DFT results

We ran r2SCAN meta-GGA on PdNi₃Ge₂Si₂ [Pm] and found that its formation energy per atom is -0.37 eV/atom.
When Ta6NbSbN8O8 [P1] is calculated with GGA-PBE, the formation energy per atom is -1.68 eV/atom.
We ran GGA-PBE on a sheet of Pt3SSe5 [P31m] (1 layer) (remark: doubtful: it includes the strain energy of another functional's geometry) and found that its formation energy per atom is -0.39 eV/atom.
When the hafnium germanide Hf₃Ge₂ [P4/mbm] is calculated with GGA-PBE (remark: doubtful: it includes the strain energy of another functional's geometry), the formation energy per atom is -0.71 eV/atom.